bare alpha-Al$_{2}$O$_{3}$ (0001), surface Al atom (bonded to 3 O, and to N of the adsorbate; 0.3 Å above the adsorbate-free surface's top heavy atom) beside intact adsorbed SiH2(NHtBu)2, coverage = 0.73/nm2 | HSE06 ΔSCF on r2SCAN+rVV10 geometries (remark: its lab check passed, but had no case like this; partly dissociated, with a bond stretched by over 18%; a bond of the surface opens) | E$_{B}$(Al 2p3/2) − E$_{B}$(substrate Al 2p3/2) -0.78 eV